RPBE predicts that H at the Σ3 (111)[1-10] symmetric tilt grain boundary in fcc Cu (one solute atom per 0.66 nm²) (remark: only its sign in r2SCAN was checked against measurements) has a Rice-Wang strengthening energy per solute atom (positive = strengthening, negative = embrittling), solute in its most stable site on either fracture surface of -0.65 eV. r2SCAN meta-GGA gives interstitial F at the RuAl(110)/Ti-terminated TiN(111) interface (one solute atom per 1.64 nm², matched at 13:21 surface cells, rotated by 11.3°, TiN strained by 1.7% and -1.2%) (remark: this method missed its lab check; an idealized interface, with no sites tried inside the TiN; the conductor would break within itself first) a Rice-Wang strengthening energy per solute atom (positive = strengthening, negative = embrittling), solute remaining on the RuAl surface of -1.43 eV and a W_sep(segregated) − W_sep(clean) per unit area, solute on the RuAl fracture surface of -0.14 J/m^2. RPBE predicts that C at the bcc Mo Σ13 (510)[001] symmetric tilt boundary (one solute atom per 0.76 nm²) (remark: only its sign in r2SCAN was checked against measurements) has a Rice-Wang strengthening energy per solute atom (positive = strengthening, negative = embrittling), solute in its most stable site on either fracture surface of -0.30 eV. r2SCAN meta-GGA gives Cl substitutional for Cu at the θ-CuAl2 (211) twin boundary (one solute atom per 0.74 nm²) (remark: not checked against measurements) a Rice-Wang strengthening energy per solute atom (positive = strengthening, negative = embrittling), solute in its most stable site on either fracture surface of -3.71 eV, a change in work of separation per unit area (solute at its most stable site on either fracture surface) of -0.81 J/m^2 and a fracture-surface segregation energy, lowest over the sites of both surfaces, relative to substitutional solute in bulk CuAl2 (negative = attractive) of -4.34 eV. RPBE predicts that S substituting for Cu at the coincidence interface of Al-terminated θ-CuAl2(001) with TiN(001) (one solute atom per 0.72 nm², matched at 1:4 surface cells, rotated by 0°, TiN strained by 0.3% and 0.3%) (remark: the same calculation in r2SCAN missed its lab check; an idealized interface, with no sites tried inside the TiN) has a Rice-Wang strengthening energy per solute atom (positive = strengthening, negative = embrittling), solute remaining on the CuAl2 surface of -1.59 eV. RPBE predicts that P at the (10-12)[1-210] symmetric tilt grain boundary in hcp Ru (one solute atom per 0.69 nm²) (remark: only its sign in r2SCAN was checked against measurements) has a Rice-Wang strengthening energy per solute atom (positive = strengthening, negative = embrittling), solute in its most stable site on either fracture surface of -1.60 eV. DFT (PBEsol) gives chlorine at the Σ5 (001) twist grain boundary in face-centered cubic iridium (one solute atom per 0.74 nm²) (remark: only its sign in r2SCAN was checked against measurements) a Rice-Wang change in work of separation per solute atom, solute left in its as-cleaved position (negative if embrittling) of -3.89 eV. r2SCAN meta-GGA predicts that interstitial H at the coincidence interface of B20 CoSi(001) with TiN(001) (one solute atom per 0.77 nm², matched at 4:9 surface cells, rotated by 0°, TiN strained by -2.4% and -2.4%) (remark: this method missed its lab check; an idealized interface, with no sites tried inside the TiN; the host has moments that may be an artifact; the interface was relaxed in a higher electronic state) has a Rice-Wang strengthening energy per solute atom (positive = strengthening, negative = embrittling), solute remaining on the CoSi surface of -0.56 eV and a W_sep(segregated) − W_sep(clean) per unit area, solute on the CoSi fracture surface of -0.12 J/m^2. RPBE predicts that Ni at the coincidence interface of Cu(111) with Ru(0001) (one solute atom per 0.72 nm², matched at 13:12 surface cells, rotated by 16.1°, Ru strained by -2.7% and -2.7%) (remark: the same calculation in r2SCAN missed its lab check; an idealized interface, with no sites tried inside the Ru; the conductor would break within itself first) has a Rice-Wang embrittlement energy per solute atom, signed negative for embrittlers and positive for cohesion enhancers, solute ending up on the Ru fracture surface of 0.61 eV. DFT (PBEsol) gives interfacial B in the Mo(110)/N-TaN(0001) coincidence interface (N-terminated TaN, WC structure type) (one solute atom per 1.05 nm², matched at 15:14 surface cells, rotated by 0.4°, TaN strained by 1.4% and -0.7%) (remark: the same calculation in r2SCAN missed its lab check; an idealized interface, with no sites tried inside the TaN; the fracture surfaces are metastable) a Rice-Wang embrittlement energy per solute atom, signed negative for embrittlers and positive for cohesion enhancers, solute ending up on the Mo fracture surface of -0.86 eV. DFT (PBEsol) gives W at the coincidence-site interface formed by Ru(0001) and 3C-SiC(111) with Si termination (one solute atom per 0.76 nm², matched at 4:3 surface cells, rotated by 30°, SiC strained by 1.4% and 1.4%) (remark: the same calculation in r2SCAN missed its lab check; an idealized interface, with no sites tried inside the SiC) a Rice-Wang embrittlement energy per solute atom, signed negative for embrittlers and positive for cohesion enhancers, solute ending up on the Ru fracture surface of 0.05 eV. r2SCAN meta-GGA gives P at the Σ5 (310)[001] symmetric tilt grain boundary in fcc Rh (one solute atom per 0.91 nm²) (remark: only its sign was checked against measurements) a Rice-Wang strengthening energy per solute atom (positive = strengthening, negative = embrittling), solute in its most stable site on either fracture surface of -0.81 eV and a change in work of separation per unit area (solute at its most stable site on either fracture surface) of -0.14 J/m^2. r2SCAN meta-GGA gives interfacial Pd in the Cu(111)/Ta-TaN(0001) coincidence interface (Ta-terminated TaN, WC structure type) (one solute atom per 0.66 nm², matched at 4:3 surface cells, rotated by 30°, TaN strained by -0.6% and -0.6%) (remark: this method missed its lab check; an idealized interface, with no sites tried inside the TaN; the host has moments that may be an artifact; the conductor would break within itself first) a Rice-Wang strengthening energy per solute atom (positive = strengthening, negative = embrittling), solute remaining on the TaN surface of -0.55 eV and a W_sep(segregated) − W_sep(clean) per unit area, solute on the TaN fracture surface of -0.13 J/m^2. DFT (PBEsol) gives C-doped Ir(111)/bcc Ta(110) coincidence interface (one solute atom per 0.77 nm², matched at 6:5 surface cells, rotated by 19.5°, Ta strained by 0.8% and -1.3%) (remark: the same calculation in r2SCAN missed its lab check; an idealized interface, with no sites tried inside the Ta; the conductor would break within itself first) a Rice-Wang embrittlement energy per solute atom, signed negative for embrittlers and positive for cohesion enhancers, solute ending up on the Ir fracture surface of 0.36 eV. r2SCAN meta-GGA predicts that interstitial H at the coincidence interface of B20 CoSi(001) with Ta-terminated WC-type TaN(0001) (one solute atom per 1.54 nm², matched at 8:21 surface cells, rotated by 0°, TaN strained by -0.5% and -1.5%) (remark: this method missed its lab check; an idealized interface, with no sites tried inside the TaN; the host has moments that may be an artifact; the interface was relaxed in a higher electronic state; the conductor would break within itself first) has a Rice-Wang strengthening energy per solute atom (positive = strengthening, negative = embrittling), solute remaining on the CoSi surface of -0.34 eV and a W_sep(segregated) − W_sep(clean) per unit area, solute on the CoSi fracture surface of -0.04 J/m^2. DFT (PBEsol) predicts that Zr at the coincidence interface of Cu(111) with N-terminated TiN(111) (one solute atom per 0.66 nm², matched at 4:3 surface cells, rotated by 30°, TiN strained by -2.4% and -2.4%) (remark: the same calculation in r2SCAN missed its lab check; an idealized interface, with no sites tried inside the TiN; the two sides sheared, so it depends on the coverage) has a Rice-Wang strengthening energy per solute atom (positive = strengthening, negative = embrittling), solute remaining on the TiN surface of -2.15 eV. r2SCAN meta-GGA gives interfacial Mo in the Ru(0001)/Ti-TiN(111) coincidence interface (Ti-terminated TiN) (one solute atom per 1.01 nm², matched at 16:13 surface cells, rotated by 13.9°, TiN strained by 0.3% and 0.3%) (remark: this method missed its lab check; an idealized interface, with no sites tried inside the TiN; the conductor would break within itself first) a Rice-Wang strengthening energy per solute atom (positive = strengthening, negative = embrittling), solute remaining on the TiN surface of 2.25 eV and a W_sep(segregated) − W_sep(clean) per unit area, solute on the TiN fracture surface of 0.36 J/m^2. DFT (PBEsol) gives Pb solute atom at the [001] symmetric tilt Σ5 (310) grain boundary in face-centred cubic Au (one solute atom per 0.54 nm²) (remark: only its sign in r2SCAN was checked against measurements) a Rice-Wang strengthening energy per solute atom (positive = strengthening, negative = embrittling), solute in its most stable site on either fracture surface of -0.66 eV. r2SCAN meta-GGA predicts that interstitial H at the coincidence interface of Pnma NiSi(010) with Ta-terminated WC-type TaN(0001) (one solute atom per 1.42 nm², matched at 5:19 surface cells, rotated by 7.4°, TaN strained by 3.5% and -3%) (remark: this method missed its lab check; an idealized interface, with no sites tried inside the TaN; the host has moments that may be an artifact; the conductor would break within itself first) has a Rice-Wang strengthening energy per solute atom (positive = strengthening, negative = embrittling), solute remaining on the TaN surface of -1.22 eV and a W_sep(segregated) − W_sep(clean) per unit area, solute on the TaN fracture surface of -0.14 J/m^2. RPBE predicts that O-doped Cu(111)/bcc Ta(110) coincidence interface (one solute atom per 0.78 nm², matched at 14:10 surface cells, rotated by 10.2°, Ta strained by 3.1% and -2.7%) (remark: the same calculation in r2SCAN missed its lab check; an idealized interface, with no sites tried inside the Ta; the conductor would break within itself first) has a Rice-Wang embrittlement energy per solute atom, signed negative for embrittlers and positive for cohesion enhancers, solute ending up on the Cu fracture surface of 2.21 eV. DFT (PBEsol) gives substitutional S on the Si site at the CSL interface of B20-type CoSi(001) against O-terminated α-quartz SiO2(0001) (one solute atom per 1.54 nm², matched at 8:7 surface cells, rotated by 0°, SiO2 strained by 2.9% and 1.8%) (remark: the same calculation in r2SCAN missed its lab check; an idealized interface, with no sites tried inside the SiO2; the partner has distorted; the host has moments that may be an artifact; the interface was relaxed in a higher electronic state; the conductor would break within itself first; the fracture surfaces are metastable; the bare oxygen-rich face may have a lower form) a Rice-Wang strengthening energy per solute atom (positive = strengthening, negative = embrittling), solute remaining on the CoSi surface of -1.61 eV. RPBE predicts that Cl-for-Al substitution at the Σ5 (310)[001] symmetric tilt grain boundary in RhAl of CsCl type (one solute atom per 0.84 nm²) (remark: not checked against measurements) has a Rice-Wang strengthening energy per solute atom (positive = strengthening, negative = embrittling), solute in its most stable site on either fracture surface of -3.42 eV. DFT (PBEsol) gives Al substituting for Si at the tetragonal MoSi2(110)/Ti-terminated TiN(111) coincidence interface (one solute atom per 0.71 nm², matched at 4:9 surface cells, rotated by 0.1°, TiN strained by 0.9% and 0.6%) (remark: the same calculation in r2SCAN missed its lab check; an idealized interface, with no sites tried inside the TiN; the conductor would break within itself first) a Rice-Wang strengthening energy per solute atom (positive = strengthening, negative = embrittling), solute remaining on the MoSi2 surface of -0.30 eV. r2SCAN meta-GGA predicts that N at the coincidence interface of W(001) with TiN(001) (one solute atom per 0.80 nm², matched at 8:9 surface cells, rotated by 45°, TiN strained by -0.2% and -0.2%) (remark: this method missed its lab check; an idealized interface, with no sites tried inside the TiN) has a Rice-Wang embrittlement energy per solute atom, signed negative for embrittlers and positive for cohesion enhancers, solute ending up on the W fracture surface of -0.77 eV and a solute-induced change in work of separation, with the solute on the W side after fracture of -0.15 J/m^2. RPBE predicts that Al-site Mn at the [1-10] symmetric tilt Σ3 (112) grain boundary in CsCl-type RuAl (one solute atom per 0.87 nm²) (remark: not checked against measurements) has a Rice-Wang strengthening energy per solute atom (positive = strengthening, negative = embrittling), solute in its most stable site on either fracture surface of 0.25 eV. r2SCAN meta-GGA predicts that B substitution for Si at the (101) TB of C54 TiSi2 (one solute atom per 0.80 nm², with a the shortest axis and c the longest) (remark: not checked against measurements; the host has moments that may be an artifact) has a Rice-Wang strengthening energy per solute atom (positive = strengthening, negative = embrittling), solute in its most stable site on either fracture surface of -0.71 eV, a change in work of separation per unit area (solute at its most stable site on either fracture surface) of -0.14 J/m^2 and a fracture-surface segregation energy, lowest over the sites of both surfaces, relative to substitutional solute in bulk TiSi2 (negative = attractive) of -1.47 eV. r2SCAN meta-GGA predicts that NiSi (MnP-type), (101) twin boundary, S on Si site (one solute atom per 1.01 nm²) (remark: not checked against measurements; the fracture surfaces are metastable) has a Rice-Wang strengthening energy per solute atom (positive = strengthening, negative = embrittling), solute in its most stable site on either fracture surface of -2.32 eV, a change in work of separation per unit area (solute at its most stable site on either fracture surface) of -0.37 J/m^2 and a fracture-surface segregation energy, lowest over the sites of both surfaces, relative to substitutional solute in bulk NiSi (negative = attractive) of -2.64 eV. r2SCAN meta-GGA predicts that Cu at the coincidence interface of Al(111) with Al2-terminated α-Al2O3(0001) (one solute atom per 0.83 nm², matched at 3:1 surface cells, rotated by 30°, Al2O3 strained by 2.8% and 2.8%) (remark: this method missed its lab check; an idealized interface, with no sites tried inside the Al2O3; the interface's composition is only metastable; the fracture surfaces are metastable; the conductor would break within itself first) has a Rice-Wang embrittlement energy per solute atom, signed negative for embrittlers and positive for cohesion enhancers, solute ending up on the Al fracture surface of 0.10 eV and a solute-induced change in work of separation, with the solute on the Al side after fracture of 0.02 J/m^2. r2SCAN meta-GGA gives Cl at the coherent Ir(111)/Ru(0001) interface (one solute atom per 0.77 nm², matched at 1:1 surface cells, rotated by 0°, Ru strained by 0.5% and 0.5%) (remark: this method missed its lab check; an idealized interface, with no sites tried inside the Ru; the conductor would break within itself first) a Rice-Wang embrittlement energy per solute atom, signed negative for embrittlers and positive for cohesion enhancers, solute ending up on the Ir fracture surface of -5.57 eV and a solute-induced change in work of separation, with the solute on the Ir side after fracture of -1.16 J/m^2. RPBE predicts that Si substituting for Al at the coincidence interface of NiAl(110) with Si-terminated 3C-SiC(111) (one solute atom per 1.16 nm², matched at 10:14 surface cells, rotated by 10.9°, SiC strained by 1.4% and -0.6%) (remark: the same calculation in r2SCAN missed its lab check; an idealized interface, with no sites tried inside the SiC) has a Rice-Wang strengthening energy per solute atom (positive = strengthening, negative = embrittling), solute remaining on the NiAl surface of 0.15 eV. r2SCAN meta-GGA predicts that Cl substituting for Co at the Σ9 (221)[1-10] symmetric tilt grain boundary in fluorite CoSi2 (one solute atom per 1.27 nm²) (remark: not checked against measurements) has a Rice-Wang change in work of separation per solute atom, solute left in its as-cleaved position (negative if embrittling) of -4.33 eV, a solute-induced change in work of separation, without solute migration to a more stable surface site of -0.55 J/m^2 and a segregation energy at the free surface without solute redistribution after cleavage, zero at a substitutional site in bulk CoSi2 (negative = segregates) of -4.47 eV. RPBE predicts that Ti at the coincidence interface between Ru(0001) and β-Si3N4(0001) (one solute atom per 1.58 nm², matched at 25:3 surface cells, rotated by 30°, Si3N4 strained by 2.6% and 2.6%) (remark: the same calculation in r2SCAN missed its lab check; an idealized interface, with no sites tried inside the Si3N4; includes a transfer of charge that parted faces wouldn't have) has a Rice-Wang strengthening energy per solute atom (positive = strengthening, negative = embrittling), solute remaining on the Si3N4 surface of 1.16 eV.